* Ba₂RhZn (P6₃/mmc): r²SCAN+rVV10 Rh–Zn nearest-neighbor distance 2.56 angstrom, Ba–Rh nearest-neighbor distance 3.31 angstrom
* VNiSi (Pnma), (001) slab, V termination above Si: r2SCAN meta-GGA WF 4.19 eV
* La3ZrSb5 (P63/mcm), (0001) surface, ending in Sb (out of ZrSb2) over La3Sb3: r²SCAN+rVV10 WF 4.08 eV
* ScGe₂ (Cmcm), (001) slab, half a plane of ScGe₂ termination above ScGe₂: r2SCAN meta-GGA WF 4.41 eV